First-principles data

Crystal; Symmetry; Functional; Magnetic moment [μB per atom]
rock-salt scandium monoantimonide; -; r2SCAN+rVV10; 0.0
MgPa2O6; P-31m, #162; r2SCAN meta-GGA; 0.0
MnTi6SnO16; Cmm2; r2SCAN+U; 0.0
La2ZrV2N6; I4/mmm; r2SCAN meta-GGA; 0.0